Simulation summary

crystal; system; theory; remark; result
In-Ga-Zn oxide (amorphous, 4:2:3 metal atomic ratio); O atom (neighbours Ga at 1.80 Å (which has 4 O), Zn at 2.02 Å (5 O), In at 2.05 Å (5 O)), non-defective cell, melt-quench realization 5, spectrum broadened by 1 eV, photon energies calibrated using the experimental ZnO peak; r2SCAN with a full core hole; "such values missed their lab check; a learned potential made the glass"; "oxygen K-edge photoabsorption onset (defined by σ reaching 0.25 Mb) 531.34 eV; intensity-weighted mean energy of the O K-edge absorption (528–548 eV) 538.99 eV; energy position of peak 1 of 4 in the O K-edge X-ray absorption near-edge structure 533.9 eV; energy position of oxygen K-edge XANES peak 2 of 4 536.2 eV; energy of the 3rd of 4 absorption maxima at the oxygen K edge 538.0 eV; oxygen K-edge absorption peak energy (4th of 4 peaks) 540.7 eV"
In-Ga-Zn oxide (amorphous, 2:1:2 metal atomic ratio); O atom (neighbours Ga at 1.95 Å (which has 5 O), Zn at 1.96 Å (4 O), Zn at 2.00 Å (4 O), In at 2.10 Å (4 O)), non-defective cell, melt-quench realization 7, spectrum broadened by 1 eV, photon energies calibrated using the experimental ZnO peak; LAK with a full core hole on r2SCAN geometries; "such values missed their lab check; a learned potential made the glass"; "oxygen K-edge photoabsorption onset (defined by σ reaching 0.25 Mb) 532.13 eV; intensity-weighted mean energy of the O K-edge absorption (528–548 eV) 538.66 eV; energy position of peak 1 of 2 in the O K-edge X-ray absorption near-edge structure 535.3 eV; energy position of oxygen K-edge XANES peak 2 of 2 538.8 eV"